{"formula": "hexagonal WReSe4", "sg": "P-6m2, no. 187", "xc": "LDA", "density of states within about 0.2 eV of the Fermi level [states/eV per atom]": 0.587, "largest spin moment on one atom [μB]": 0.000}